Simulation summary

formula & space group & case & functional & remark & result \\
\hline
PtSSe & - & 2D sheet, bilayer, parallel stacking, Se over Se & PBE+D3(BJ) & doubtful & ionization energy 5.7 eV \\
TaNbTiCN$_2$ & P1 & superlattice with 2/2 periodicity & DFT-PBEsol & - & volume 11 Å³/atom \\
Zn2AsBr & - & ultrathin sheet & PBE+D3 & doubtful & ionization energy 4.1 eV \\
SbAsFeGaO$_6$ & R3 & superlattice with 1/1 periodicity & DFT (r2SCAN) & not the ground state & calculated band gap 1.4 eV \\
CoNi3Si8 & C2/m & - & DFT (LDA) & - & formation energy -0.5 eV/atom \\
Zn$_2$SeS & P3m1 & superlattice with 4/4 periodicity & PBE+D3(BJ) & - & volume 21 Å³/atom \\
CoNiSi$_2$Ge$_2$ & P4mm & superlattice with 1/1 periodicity & DFT (r2SCAN) & - & density of states within about 0.4 eV of the Fermi level 0.225 states/eV per atom \\
Sc$_2$TaNbAuAg & Cm & superlattice with 1/1 periodicity & DFT-PBEsol & - & density of states within about 0.4 eV of the Fermi level 0.752 states/eV per atom \\